Calculated properties

HgCdO2 (space group C2/m) by r2SCAN+rVV10 -> ΔH_f -0.90 eV per atom
tetragonal In2TeSe2 (211) surface (space group I41md, no. 109) by r2SCAN+rVV10 -> surface energy γ 0.52 J m-2
TlCa2Cl5 (space group P21/c) by r2SCAN+rVV10 -> magnetic moment 0.00 Bohr magnetons per atom
inverse perovskite Sc3InN, neutral N vacancy, under nitrogen-rich conditions by DFT (r2SCAN) -> E_form 5.30 eV
CsCl-type RhGa (110) surface by DFT (r2SCAN) (remark: on (110), C next to Rh, O to Ga and Rh) -> r2SCAN activation energy for dissociation of adsorbed CO2 1.02 eV, r2SCAN CO2(g) dissociative chemisorption barrier 0.926 eV, E_FS(CO2 dissociation, adjacent fragments, r²SCAN) -0.21 eV, transition-state (TS) energy for CO2 splitting at the r2SCAN level 0.93 eV
triclinic CaNbO4 (space group P-1, no. 2), Nb-site Zr by r2SCAN, against HSE06's band edges -> deepest defect level measured from the nearest band edge 1.48 eV, acceptor transition level relative to the valence band maximum 1.48 eV
cubic BaSrMgWO6 (space group F-43m, no. 216) by hybrid DFT (HSE06) -> ΔH_f -2.79 eV per atom
monoclinic Mg3Nb2O8 (space group C2/m, no. 12) by hybrid DFT (HSE06) -> calculated band gap 5.95 eV
cubic Y7Pd8AuBi8 (space group F-43m, no. 216) by hybrid DFT (HSE06) -> calculated band gap 0.00 eV
tetragonal Sc5BSe4 (space group I4/m, no. 87), neutral Se vacancy, under selenium-rich conditions by DFT (r2SCAN) -> E_form 4.42 eV
Fe6Ga5 (space group C2/m), (023) surface by RPBE -> adsorption energy of atomic oxygen at the GGA-RPBE level -0.54 eV, adsorption energy of atomic carbon at the GGA-RPBE level 1.94 eV, RPBE adsorption energy difference E_ads(C) − E_ads(O) 2.476 eV
Cu2CdSiSeS3 (space group Cm) by HISS -> calculated bandgap energy E_g from HISS 2.62 eV, calculated difference between the lowest direct and fundamental band gaps (E_dir − E_g) in HISS 0.00 eV
CdGeN2 (space group Pna21) by DFT (r2SCAN) -> calculated smallest direct gap 1.46 eV
monoclinic Sc2Ti2N3 (space group C2/m, no. 12) by DFT (r2SCAN) -> modulus of rigidity 138 GPa, Young's modulus E 332 GPa
monoclinic Cu2Al2Te3S (space group C2, no. 5) by r2SCAN+rVV10 -> ΔH_f -0.51 eV per atom
monoclinic Cu2Al2TeS3 (space group C2, no. 5), interstitial Br by r2SCAN, against HSE06's band edges -> depth of the donor charge transition level from the CBM 1.70 eV, acceptor transition level relative to the valence band maximum 0.68 eV, deepest defect level measured from the nearest band edge 0.68 eV
orthorhombic ZrTi2Co (space group Cmcm, no. 63) by DFT (r2SCAN) -> modulus of rigidity 41 GPa, Young's modulus E 111 GPa
YCuAs2 (space group P4/nmm), (112) surface by DFT (r2SCAN) -> surface energy γ 0.98 J m-2
Ti2InN MAX phase, interstitial O by DFT (r2SCAN) -> O binding energy (one added atom) 2.83 eV, effective volume of one added oxygen atom 10.9 Å^3, net cell magnetic moment change ΔM for one added O atom 0.00 μ_B
orthorhombic Rb3AuSn4 (space group Pmmn, no. 59) by r2SCAN+rVV10 -> magnetic moment 0.00 Bohr magnetons per atom
cubic HfS (space group Fm-3m, no. 225) by DFT (r2SCAN) -> magnetic moment 0.00 Bohr magnetons per atom
Ni6InTe2 (space group I4mm) by DFT (PBEsol) -> modulus of rigidity 52 GPa, Young's modulus E 137 GPa
cubic Ti4Ni2O (100) surface (space group Fd-3m, no. 227) by BEEF-vdW, on RPBE's structures -> energy of adsorption E_ad of hydrogen at the BEEF-vdW level -0.89 eV, energy of adsorption E_ad of chlorine at the BEEF-vdW level -2.75 eV, E_ads(H) − E_ads(Cl) (BEEF-vdW) 1.86 eV
Sc2Ir3Al (space group P-3m1), (10-10) surface by DFT (r2SCAN) -> E_vac − E_F 3.48 eV
orthorhombic Ag24CdSn7 (space group Imm2, no. 44) by DFT (r2SCAN) -> volume 18.7 Å³/atom
cubic Li2MgTl (space group Fm-3m, no. 225) by r2SCAN+rVV10 -> ΔH_f -0.22 eV per atom
orthorhombic CaAlO(BO3) (space group Ccc2, no. 37) by hybrid DFT (HSE06) -> calculated band gap 6.55 eV
monoclinic Ba2Ti3O8 (space group C2/m, no. 12) by DFT (r2SCAN) -> D_calc 4.83 g/cm^3, E_hull (compound itself excluded from the hull) 76 meV per atom, E_coh per atom 6.45 eV per atom [measured: Ba2Ti3O8 (phase not stated): density 5.91 g/cm³]
trigonal Sc6O (11-21) surface (space group P-31m, no. 162) by DFT (PBEsol) -> E_vac − E_F 3.44 eV
orthorhombic ZrOsSi (space group Pnma, no. 62), temperature: 1600 by PET-MAD, by classical dynamics -> mean α_L (300–1600 K) from uMLIP molecular dynamics 8.7 ppm/K
Ti3MoC3 (space group Cmcm) by DFT (PBEsol) -> modulus of rigidity 150 GPa, Young's modulus E 374 GPa
Ca(AsF6)2 (space group P-4m2), (001) surface by r2SCAN+rVV10 -> semilocal EA 4.38 eV, semilocal ionization energy 10.95 eV